First-principles data

Experimentally, ZrSe2 (P-3m1) has a density of 5.47 g/cm³. When ZrSe2 in P21/c is calculated with DFT (PBEsol), the density ρ is 6.104 g/cm³, the mean nearest-neighbour distance is 2.647 Å, the a-axis length is 6.273 Å, the b is 6.668 Å, the c is 6.548 Å and the β angle of the conventional unit cell is 98.18 °.

We ran PBE+D3(BJ) on VPtS2Se2 in P-3m1 (+1.6% biaxial strain in the (0001) plane) and found that its V/N is 18.9 Å³ per atom.

We ran EAM (force field) on Fe5Co4Ni in P4/mmm (remark: without LO-TO splitting) and found that its top zone-centre optical mode is 286 cm-1.

We ran EAM (force field) on W5Mo2 in Fmmm (-1.5% biaxial strain in the (001) plane) and found that its V/N is 15.6 Å³ per atom.

When CsRbVF6 in Cmcm is calculated with PBE+U, the total magnetic moment per atom is 0.11 μB per atom.

We ran PBE+D3(BJ) on InCuO in C2/c and found that its formation energy per atom is -0.38 eV atom⁻¹.

When Cr5Ga11Al2 in Amm2 is calculated with DFT (PBE), the largest single-site spin moment (m_max) is 2.410 μ_B.

We ran GLLB-SC on SnMgSeTe in P3m1 (on the lattice of PbMgSeTe) and found that its reciprocal of the direction-averaged inverse hole effective mass is 0.494 m₀.